We ran DD-r2SCAN on N on Al's site in wurtzite AlN [P63mc] (net spin 1 μB at charge -1 and 2 μB at charge -2) (remark: such values missed their lab check) and found that its vertical photoionization energy for electron emission from charge state -2 is 4.33 eV and its vertical emission energy for recombination of a valence band hole with the defect in charge state -2 is 2.32 eV.
We ran DFT (PBEsol) on polar orthorhombic (Pca21) HfO2 with Ti on 6.25% of the cation sites ((111) film at -1% biaxial strain, one quasi-random Hf30Ti2O64 cell, lowest unconstrained path found for polarization reversal in 32 formula units) (remark: not checked against measurements) and found that its ferroelectric switching barrier is 35.4 meV per formula unit.
When a single gas-phase pair of neutral Ar and Os atoms (CM-frame energies, classical scattering off the repulsive wall of the lowest electronic state found) is calculated with scalar-relativistic r2SCAN (remark: not checked against measurements), the diffusion cross section at 100 eV is 4.17 Å², the diffusion cross section at 300 eV is 2.62 Å², the diffusion cross section at 1000 eV is 1.43 Å² and the diffusion cross section at 3000 eV is 0.741 Å².
When the reaction [C3H7O]* + MoO2Cl2 → Cl* + [C3H7O]MoO2Cl at a full inhibitor layer of isopropanol (bound by iPrOH + OH* → C3H7O* + H2O; 3.6 per nm²), less one molecule per cell, on non-crystalline Al2O3 with 7.2 surface OH groups per square nanometer (1.11 nm² supercell, gas pressure 10 Pa) is calculated with transition-state theory on r2SCAN+rVV10 (remark: not checked against measurements; an unconfirmed saddle; one patch of a glass that a learned potential made; the slab has a lower form; with estimated vibrations), the Arrhenius activation energy of the reaction from the adsorbed state at 400 °C is 0.91 eV, the log10(ν / s⁻¹) of the reaction out of the adsorbed state at 400 °C is 13.2, the base-10 logarithm of the unimolecular rate constant from the adsorbed state in s⁻¹ at 400 °C is 6.4, the log10 of the backward rate constant (s⁻¹) at 400 °C is 9.5 and the lg of the reactive collision probability at the surface at 400 °C is -2.1.
We ran r2SCAN+rVV10 on ZrO2 in the tetragonal P42/nmc phase (on a (011) polar-phase template at 0% epitaxial strain, each phase in its own minimum-energy orientation) and found that its effective coordination number of zirconium is 6.4, its average bond length lav of Zr is 2.149 Å, its effective coordination number of oxygen is 3.2 and its average bond length lav of O is 2.149 Å.
When SiI2 adsorbed on RhSi(011) (MnP type, b < a < c setting) with Si termination is calculated with detailed balance with unit sticking on optB88-vdW//rev-vdW-DF2 (remark: the same calculation in rev-vdW-DF2 missed its lab check on binding energies; some starts fell apart, so it may be short-lived), the log10 k_des (s⁻¹) at 200 °C is -13.5, the log10 k_des (s⁻¹) at 300 °C is -8.2 and the log10 k_des (s⁻¹) at 400 °C is -4.5.
When gaseous Mo(NtBu)2Me (name: bis(tert-butylimido)(methyl)molybdenum) is calculated with B2GP-PLYP-D3(BJ)//ωB97X-D3(BJ) (remark: not checked against measurements; a ground state's spin is unsure), the electron affinity E(optimized neutral) − E(optimized anion) is 1.04 eV.
When near-interfacial V_O defect containing 2 added H atoms, a-HfO2 on a-In3GaZn2O8 (a-In3GaZn2O8 side of interface 2, d = 0.5 Å) is calculated with HISS (remark: one site in one model; the glass itself may hold the carrier; the passivant doesn't stay bonded at the defect; the defect moves or rebonds away from this site; its depth differs with its charge; the same calculation in HSE06 missed its lab check), the trap energy ET − EV for the +4/+2 transition, with respect to the a-In3GaZn2O8 valence band is 2.99 eV.
When the product complex of the gas-phase reaction Si(CH3)3(OCH3) + Si(OH)3(Si(OH)3) → Si(CH3)3(Si(OH)3) + Si(OH)3(OCH3) (singlet; second reactant: a molecular model of an oxygen vacancy, which is an Si-Si bond; surface modeled: silica) is calculated with PBE0-D3(BJ)//ωB97X-D3(BJ) (remark: not checked against measurements), the ΔH_298 with respect to the isolated reactants is -70.9 kJ mol⁻¹.
We ran HSE06-D3(BJ)//r2SCAN+rVV10 on the reaction O-H* + Ru(EtCp)(dmpd) → O-Ru(EtCp)* + Hdmpd (Ru(EtCp)(dmpd) = (2,4-dimethylpentadienyl)(ethylcyclopentadienyl)ruthenium) on amorphous TiO2 with 4.1 OH per nm² (1.46 nm² cell) (remark: not checked against measurements; one patch of a glass that a learned potential made) and found that its reaction energy before product desorption, relative to the separated reactants is -1.39 eV, its overall reaction energy, separated reactants to separated products is 0.47 eV and its by-product desorption energy is 1.85 eV.
We ran r2SCAN-D4/SMD//B3LYP-D4 on the HF-assisted oxidation by H2O2 in water of the Ge-Si bond in a Ge(SiH3)(OH)2-SiH3 cluster representing SiGe (multi-step oxidation pathway, 3 extra explicit waters, 1 mol L⁻¹ pre-associated etchant) (remark: this method missed its lab check) and found that its relative Gibbs energy of the pre-reactive complex (25 °C, separated reactants as zero) is 7.1 kJ mol⁻¹, its ΔG_TS1 vs. isolated reactants (Ge–F bond making plus 2 H transfers, T = 25 °C) is 29.2 kJ mol⁻¹, its G_rel of the 1st intermediate (adduct, T = 25 °C, referenced to separated reactants) is 28.2 kJ mol⁻¹, its Gibbs energy of the second transition state relative to the separated reactants (Si-F forms and Ge-F breaks, 25 °C) is 50.7 kJ/mol, its Gibbs energy of the second intermediate relative to the separated reactants (with the bond whole, 25 °C) is 36.8 kJ/mol and its Gibbs energy ΔG at 25 °C of transition state 3 (germanium–silicon bond cleavage accompanied by hydrogen transfer) referenced to infinitely separated reactants is 51.0 kJ mol⁻¹.
We ran r2SCAN+rVV10 on the etch step (*O)3Si(OH) + HF(g) + H2O(g) → (*O)2SiF(OH) + *OH + H2O(g) (HF breaking the Si-O back bond, with H2O as the proton's relay) on hydroxylated α-cristobalite SiO2(101) with 4.9 single silanols per nm² (A = 1.63 nm² per surface cell) and found that its lower bound on the barrier's imaginary frequency along the reaction coordinate at the transition state is 65 cm-1.
When an ordered monolayer of the thiol C4H10S (R-SH → RS* + ½ H2, R = butyl) on pristine (0001) facet of Ru (areal density 5.29 nm⁻², 1-molecule supercell) is calculated with rev-vdW-DF2, the number of gauche defects in the chains is 0 per cell, the mean number of adsorbate–substrate bonds is 3 per molecule and the average S–Ru bond length (molecule–surface) is 2.34 Å.
We ran r2SCAN ΔSCF on r2SCAN+rVV10 geometries on a C atom (bonded to 2 C and N) of intact adsorbed aniline on bare GaN(10-10) surface (adsorbed at an areal density of 1.01/nm²) (remark: its lab check passed, but had no case like this; less sure, as electrons probably drifted into a level that the hole pulls down) and found that its C 1s binding energy (referenced to the vacuum level of the adsorbate-free surface, calibrated to one measured line) is 291.41 eV.
When an O atom (bonded to 1 In and 2 Zn at 1.91 to 2.07 Å) in amorphous InGaZnO4 quenched at 270 K/ps (pristine, quenched model 4) is calculated with LAK on r2SCAN geometries (remark: such values missed their lab check; a learned potential made the glass), the nuclear quadrupole coupling constant C_Q of ¹⁷O is 4.29 MHz.
When Ru/Si-terminated CsCl-structured RuSi(110) with adsorbed cyclo[C(CH2CH3)(SiI)CHCHCHCH] is calculated with r2SCAN+rVV10//rev-vdW-DF2 (remark: the same calculation in rev-vdW-DF2 missed its lab check), the ΔEf [CH4(g)/SiH4(g)/HI(g)/H2(g) reference] is 5.19 eV.
When the etch step *HfF4 + HCl(g) → *HfF4-Cl + H (on 1 O) (HCl splitting its H-Cl bond) on amorphous HfO2 with 6.7 F per nm² (at a site where one Hf atom starts bonded to O at 1.96, O at 2.03, O at 2.03, F at 2.16, F at 2.18, F at 2.25, F at 2.43 Å, 1.19 nm² cell) is calculated with HSE06-D3(BJ)//r2SCAN+rVV10 (remark: not checked against measurements; a barrierless path may exist; a higher saddle may lie on the way; one patch of a glass that a learned potential made; one site of one small amorphous model; the saddle covers only a later part of the step; the saddle may be that of another motion; the surface is metastable, as it has a lower form), the forward activation energy, relative to the initial state (IS) is 0.38 eV and the energy of the TS referenced to the separated reactants is -0.73 eV.
We ran r2SCAN meta-GGA on an O atom (bonded to 2 Ga and 2 Zn; 2.73 Å from the defect) at an O vacancy (charge +2; the missing O was bonded to 2 Ga and 1 Zn; nearest metals Zn at 2.0 Å, Ga at 2.2 Å, Ga at 2.3 Å, Ga at 2.5 Å and Ga at 3.3 Å) in amorphous InGaZnO_x (In/Ga/Zn molar ratio 2/1/1) (remark: not checked against measurements; a learned potential made the glass; without the cell's charged background, about 0.2 eV higher per unit of positive charge; with the core hole its sign may differ) and found that its initial-state O 1s core-level binding energy shift relative to the O average in the defect-free film is 0.71 eV and its defect-induced initial-state shift in the O 1s binding energy of the same atom is 0.30 eV.
When SiH3Cl adsorbed on Si-terminated CoSi2(111) is calculated with detailed balance with unit sticking on rev-vdW-DF2 (remark: this method missed its lab check on binding energies), the log10 k_des (s⁻¹) at 200 °C is 12.4, the log10 k_des (s⁻¹) at 300 °C is 12.7 and the log10 k_des (s⁻¹) at 400 °C is 12.9.
When Si-doped polar orthorhombic (Pca2_1) ZrO2 with Si on 6.25% of cation sites, the dopants filling adjacent cation planes normal to the polar phase's c axis in turn (stress-free Zr30Si2O64 supercell, uniform polarization switching through the Pbcm phase, oxygen passing through the cation planes) is calculated with r2SCAN+rVV10 (remark: this method missed its lab check; real films switch at far lower fields), the intrinsic Ec from the steepest slope of the path (forward) is 15.9 MV/cm and the ideal coercive field from the steepest point of the switching energy profile, backward is 15.9 MV/cm.
When the splitting of Si(OSiH3)3-OH (model cluster for SiO2) at its Si–O bond by aqueous HF with two etchant molecules taking part (microsolvated by 3 additional H2O, c(preassociated etchant) = 1 mol/L, associative path) is calculated with PBE0-D3(BJ)/SMD//B3LYP-D4 (remark: this method missed its lab check), the relative Gibbs energy of the pre-reactive complex (25 °C, separated reactants as zero) is 23.5 kJ mol⁻¹, the free energy of the Si–F bond-forming transition state TS1 relative to the isolated reactants at 25 °C is 70.7 kJ mol⁻¹, the G_rel of the 1st intermediate (adduct, T = 25 °C, referenced to separated reactants) is 53.8 kJ mol⁻¹, the G(TS2, 2 H transfers) − G(separated reactants) at 25 °C is 54.2 kJ mol⁻¹, the G(INT2, adduct) − G(separated reactants) at 25 °C is 38.6 kJ mol⁻¹ and the ΔG(TS3, Si–O cleavage) vs. separated reactants at 25 °C is 50.7 kJ mol⁻¹.
We ran LAK on r2SCAN geometries on an O atom (bonded to 2 In, 1 Ga and 1 Zn; 3.64 Å from the defect) at interstitial H (charge +1; as a hydroxyl; nearest metals In at 2.5 Å, In at 2.7 Å, In at 2.7 Å, In at 2.7 Å and Zn at 2.7 Å) in amorphous InGaZnO_x (In/Ga/Zn molar ratio 2/2/1) (remark: such values missed their lab check; a learned potential made the glass; includes a lasting rearrangement of the glass) and found that its nuclear quadrupole coupling constant C_Q of ¹⁷O is -1.47 MHz.
We ran r2SCAN meta-GGA on off-center C on the Ta site in ditantalum silicide (Ta2Si) [#140] (remark: not checked against measurements) and found that its E_f − E_f,min for C sites, Ta-rich limit bounded by zero native defect formation energy is 5.93 eV, its E_f − E_f,min for C sites, Si-rich limit bounded by zero native defect formation energy is 1.01 eV and its relative formation energy of C (most stable site = 0) at chemical potentials midway between the two limits is 2.75 eV.
We ran RPBE on r2SCAN geometries on Al diffusing by the vacancy mechanism in tantalum carbide (TaC) [#225] (on the C sublattice, in a pair with one C vacancy) (remark: the same calculation in r2SCAN missed its lab check) and found that its activation energy of diffusion at a fixed vacancy concentration is 1.98 eV.